Calculations on Pt(Mg) in cubic magnesium oxide (MgO) [No. 225] (μ_tot(q = -1) = 1 μB, μ_tot(q = -2) = 0 μB) with HISS (remark: this method missed its lab check) yield a (-2/-1) level relative to the valence band maximum of 6.33 eV and a (-2/-1) level's depth below the conduction band minimum of 1.48 eV.
Calculations on Mn on Mo's site beside an adatom of H in free-standing monolayer 2H-MoSe2 with rev-vdW-DF2 (remark: the same atoms are lower as another defect; such values missed their lab check) yield a (-1/0) level relative to the valence band maximum of 1.15 eV, a (-1/0) level's depth below the conduction band minimum of 0.34 eV and a (0/-1) charge transition level relative to the vacuum level of -4.38 eV.
With HSE06, we obtain for F(i)-V(Si) in 4H-silicon carbide (Si(k) site, total magnetization 2 μ_B (q = -1) and 1 μ_B (q = -2)) (remark: the spin is unsure) a (-2/-1) level relative to the valence band maximum of 2.48 eV and a (-2/-1) level's depth below the conduction band minimum of 0.66 eV.
With HSE06, we obtain for interstitial Cl inside the layer in free-standing monolayer ZrNCl (β) (remark: the same atoms are lower as another defect; its charges may be different centres; such values missed their lab check) a (0/+1) level relative to the valence band maximum of 1.72 eV, a (0/+1) level's depth below the conduction band minimum of 1.17 eV, a (+1/0) charge transition level relative to the vacuum level of -5.71 eV, a (-1/0) level relative to the valence band maximum of 2.63 eV, a (-1/0) level's depth below the conduction band minimum of 0.26 eV and a (0/-1) charge transition level relative to the vacuum level of -4.79 eV.
Calculations on Pd(Sn) in rutile tin dioxide (μ_tot(q = +1) = 1 μB, μ_tot(q = 0) = 0 μB) with HSE06 yield a (0/+1) level relative to the valence band maximum of 0.25 eV and a (0/+1) level's depth below the conduction band minimum of 2.61 eV.
With HISS, we obtain for F(i)-Li(Zn) in monoclinic IGZO (InGaZnO4) [No. 10] (cation-ordered cell, M = 1 μB at charge -1, M = 0 μB at charge -2) (remark: the pair isn't bound at some charges; this method missed its lab check) a (-2/-1) level relative to the valence band maximum of 2.02 eV and a (-2/-1) level's depth below the conduction band minimum of 2.02 eV.
Calculations on Na(Si) in hafnon (hafnium silicate) with G₀W₀@r2SCAN + r2SCAN relaxation energies (remark: the host's gap may be too narrow; the carriers probably lie mostly on the host's atoms; not converged with the cell's size; not checked against measurements) yield a (+2/+3) level relative to the valence band maximum of 1.64 eV, a (+1/+2) level relative to the valence band maximum of 1.20 eV and a (0/+1) level relative to the valence band maximum of 2.37 eV.
With HSE06, we obtain for Fe on Ga's site next to S on O's site in β-Ga2O3 [C2/m] (in its lowest form at each charge) (remark: not checked against measurements) a (0/+2) level relative to the valence band maximum of 1.60 eV, a pressure dependence of the (+2/0) level above EV, d(ET − EV)/dP of 1 meV/GPa and a d[EC − ε(+2/0)]/dP of 45 meV/GPa.
With r2SCAN with HSE06 band edges, we obtain for Mn(W) in monoclinic tungsten trioxide (WO3) [No. 14] (remark: less sure for a partly filled d or f shell; the host's gap is unsure; this method missed its lab check) a (-2/+1) level relative to the valence band maximum of 1.41 eV and a (-2/+1) level's depth below the conduction band minimum of 1.70 eV.
Calculations on F(O) in alpha-quartz germanium dioxide [No. 152] (μ_tot(q = +1) = 0 μB, μ_tot(q = 0) = 1 μB) with HISS (remark: one charge is never the lowest (negative U); this method missed its lab check) yield a (0/+1) level relative to the valence band maximum of 5.55 eV and a (0/+1) level's depth below the conduction band minimum of 1.36 eV.
With r2SCAN, we obtain for H(i)-V(N) in β-silicon nitride (N site, CN = 3 (Si), d_avg = 1.74 Å, M = 0 μB (q = -2), 1 μB (q = -3)) (remark: this method missed its lab check) a (-3/-2) level relative to the valence band maximum of 4.94 eV and a (-3/-2) level's depth below the conduction band minimum of 0.05 eV.
With r2SCAN, we obtain for N(i) in ordered Hf0.5Zr0.5O2 [No. 7] (N↑ − N↓ equivalent to 0 μB at q = +3 and 1 μB at q = +2, higher-lying local minimum at q = +3) (remark: this method missed its lab check) a (+2/+3) level relative to the valence band maximum of 0.42 eV and a (+2/+3) level's depth below the conduction band minimum of 4.05 eV.
Calculations on Ge on Te's site in rhombohedral Bi2Te3 [R-3m] (on the 6c site with 3 Bi + 2 Te neighbours at a mean 3.36 Å) with DD-RSH-CAM (remark: spin-orbit coupling matters here, and is left out; may be too deep; a charge may not be stable; a less sure level; this method missed its lab check) yield a (-1/+4) level relative to the valence band maximum of 0.19 eV and a (-1/+4) level's depth below the conduction band minimum of 0.51 eV.
Calculations on V(O)-Sr(Hf) in baddeleyite-type hafnium oxide (O site, CN = 3 (Hf), d_avg = 2.08 Å, M = 0 μB (q = 0), 1 μB (q = -1)) with HSE06 yield a (-1/0) level relative to the valence band maximum of 4.37 eV and a (-1/0) level's depth below the conduction band minimum of 1.35 eV.
Calculations on Mg(Al)-Ca(Al) in wurtzite aluminum nitride [No. 186] (ground-state configuration in each charge state) with HSE06 (remark: the spin is unsure; its two charges lie on unlike sites or axes; not checked against measurements) yield a (0/+1) level relative to the valence band maximum of 0.36 eV, a pressure dependence of the (+1/0) level above EV, d(ET − EV)/dP of -1 meV/GPa and a d[EC − ε(+1/0)]/dP of 44 meV/GPa.
Calculations on Fe on Ga's site next to Zn on Ga's site in wurtzite GaN [P63mc] (in its lowest form at each charge) with r2SCAN (remark: its two charges lie on unlike sites or axes; not checked against measurements) yield a (-1/0) level relative to the valence band maximum of 0.65 eV, a pressure dependence of the (0/-1) level above EV, d(ET − EV)/dP of 8 meV/GPa and a d[EC − ε(0/-1)]/dP of 27 meV/GPa.
Calculations on an extra Co atom in amorphous Na2Si2O5 (mean over cells' lowest sites) with r2SCAN (remark: not checked against measurements; a learned potential made the glass) yield a (+1/+2) level relative to the valence band maximum of 2.34 eV, a (0/+1) level relative to the valence band maximum of 3.45 eV and a (-1/0) level relative to the valence band maximum of 3.57 eV.
Calculations on F(As) in cubic ordered AlSb0.75As0.25 [No. 215] (alloy with an ordered atomic arrangement) with DD-RSH-CAM (remark: spin-orbit coupling matters here, and is left out) yield a (0/+2) level relative to the valence band maximum of 0.46 eV and a (0/+2) level's depth below the conduction band minimum of 1.01 eV.
Calculations on Ni on Zn's site in zinc-blende ZnS [F-43m] (net spin 2 μB at charge 0 and 1 μB at charge -1) with HISS (remark: this method missed its lab check) yield a (-1/0) level relative to the valence band maximum of 2.57 eV and a (-1/0) level's depth below the conduction band minimum of 1.36 eV. As measured, ZnS (phase not stated) has a defect level above the valence band of 2.46 eV (for Ni, acceptor (-/0), substitutional on cation site) and a defect level above the valence band of 2.48 eV (for Ni, single acceptor (0/-)).
Calculations on Fe(Ga) in cubic ordered Ga0.875Al0.125As [No. 216] (site 24g of an ordered alloy, 4 As neighbours, ⟨d⟩ = 2.46 Å) with r2SCAN with HSE06 band edges (remark: spin-orbit coupling matters here, and is left out; less sure for a partly filled d or f shell; this method missed its lab check) yield a (-1/0) level relative to the valence band maximum of 0.74 eV and a (-1/0) level's depth below the conduction band minimum of 0.75 eV.
With HISS, we obtain for Se(O) in bixbyite indium oxide [No. 206] (μ_tot(q = +1) = 1 μB, μ_tot(q = 0) = 0 μB) (remark: one charge is never the lowest (negative U); this method missed its lab check) a (0/+1) level relative to the valence band maximum of 1.74 eV and a (0/+1) level's depth below the conduction band minimum of 1.81 eV.
With HSE06, we obtain for Nb(Zn) in tetragonal ordered Mg0.5Zn0.5Se [No. 115] (alloy with an ordered atomic arrangement) (remark: less sure for a partly filled d or f shell; the host's gap may be too narrow) a (+1/+2) level relative to the valence band maximum of 0.73 eV, a (+1/+2) level's depth below the conduction band minimum of 2.21 eV, a (0/+1) level relative to the valence band maximum of 2.45 eV and a (0/+1) level's depth below the conduction band minimum of 0.49 eV.
Calculations on Pt(In) in cubic ordered In0.75Al0.25As [No. 215] (alloy with an ordered atomic arrangement) with G₀W₀@r2SCAN + r2SCAN+rVV10 relaxation energies (remark: spin-orbit coupling matters here, and is left out; less sure for a partly filled d or f shell; a doubtful quasiparticle; not converged with the cell's size; not checked against measurements) yield a (-1/0) level relative to the valence band maximum of 0.72 eV.
With r2SCAN, we obtain for interstitially incorporated Pt in amorphous Si2N2O (lowest-energy site per supercell, averaged over supercells) (remark: not checked against measurements; a learned potential made the glass; the guest binds to a flaw of the glass in some cells) a (0/+1) level relative to the valence band maximum of 0.26 eV and a (-1/0) level relative to the valence band maximum of 2.62 eV.